| crystal | symmetry | theory | result | expt. |
|---|---|---|---|---|
| Ca2Pd2Ga | C2/c | r2SCAN+rVV10 | ρ_calc 5.74 g cm⁻³; formation energy with respect to competing phases -35 meV per atom; cohesion energy 4.05 eV per atom; density of states at the Fermi energy 0.23 per eV per atom | - |
| Cu4FeGe2S7 | C2 | r2SCAN | ρ_calc 4.40 g cm⁻³; formation energy with respect to competing phases 0 meV per atom; cohesion energy 3.93 eV per atom | density = 4.35 g/cm³ (monoclinic, X-ray density) |
| Sc5Sb2Se | Pnma | r2SCAN+rVV10 | ρ_calc 5.24 g cm⁻³; formation energy with respect to competing phases 10 meV per atom; cohesion energy 4.81 eV per atom; density of states at the Fermi energy 0.67 per eV per atom | - |
| CuGa2AsTe2 | I-4m2 | r2SCAN+rVV10 | ρ_calc 5.82 g cm⁻³; formation energy with respect to competing phases 17 meV per atom; cohesion energy 3.39 eV per atom | - |
| Pd4PbGeAs2 | Imm2 | r2SCAN+rVV10 | ρ_calc 9.89 g cm⁻³; formation energy with respect to competing phases 54 meV per atom; cohesion energy 4.25 eV per atom; density of states at the Fermi energy 0.37 per eV per atom | - |
| Er2GeO5 | C2/c | HSE06 | ρ_calc 6.95 g cm⁻³; formation energy with respect to competing phases -12 meV per atom | Er2GeO5 (phase not stated): density = 7.28 g/cm³ |
| HfMnSi2 | Pbam | r2SCAN | ρ_calc 8.37 g cm⁻³; formation energy with respect to competing phases -20 meV per atom; cohesion energy 5.35 eV per atom; density of states at the Fermi energy 0.23 per eV per atom | - |
| Li8Ta7WO24 | P1 | r2SCAN | ρ_calc 7.68 g cm⁻³; formation energy with respect to competing phases 124 meV per atom; cohesion energy 6.36 eV per atom | - |